When Rb3AuI2 in I4/mmm, No. 139 is calculated with rev-vdW-DF2 (remark: without LO-TO splitting), the highest Γ-point phonon frequency is 89 cm⁻¹.

We ran GGA-PBEsol on beta-Co2As2O7 in C2/m, No. 12 (under an applied pressure of 5 GPa) (remark: without LO-TO splitting) and found that its highest Γ-point phonon frequency is 951 cm⁻¹.

We ran GGA-PBEsol on TaPt2 in Cmcm, No. 63 (remark: without LO-TO splitting) and found that its highest Γ-point phonon frequency is 180 cm⁻¹.

We ran GGA-PBEsol on LiTiPdGa in F-43m (remark: without LO-TO splitting) and found that its highest Γ-point phonon frequency is 426 cm⁻¹.

When RhPS in P2_13, No. 198 is calculated with PET-OMAD-S (machine-learned potential) (remark: without LO-TO splitting), the highest Γ-point phonon frequency is 440 cm⁻¹.

When YZnNiPb2 in I-4m2, No. 119 is calculated with HSE (remark: without LO-TO splitting), the highest Γ-point phonon frequency is 177 cm⁻¹.

When Hf2Ge in I4/mcm, No. 140 (uniaxial [110] strain of +0.5%) is calculated with GGA-PBEsol (remark: without LO-TO splitting), the highest Γ-point phonon frequency is 259 cm⁻¹.

We ran r²SCAN on Ag3H2F in Immm (at 1.5 GPa) (remark: without LO-TO splitting) and found that its highest Γ-point phonon frequency is 837 cm⁻¹.

When HfNiCuIn in F-43m, No. 216 ((001) in-plane biaxial strain of -3%, no out-of-plane cell relaxation) is calculated with HSE (remark: without LO-TO splitting), the highest Γ-point phonon frequency is 205 cm⁻¹.

When CuCdAlS3 in Cm, No. 8 (-2% isotropic strain within the (001) plane) is calculated with HSE (remark: without LO-TO splitting), the highest Γ-point phonon frequency is 478 cm⁻¹.

When HgCd3S2Se2 in R3m, No. 160 is calculated with HSE (remark: without LO-TO splitting), the highest Γ-point phonon frequency is 283 cm⁻¹.

When LaZnSi in P-6m2, No. 187 (+1% isotropic strain within the (0001) plane) is calculated with PET-OMAD-S (machine-learned potential) (remark: without LO-TO splitting), the highest Γ-point phonon frequency is 306 cm⁻¹.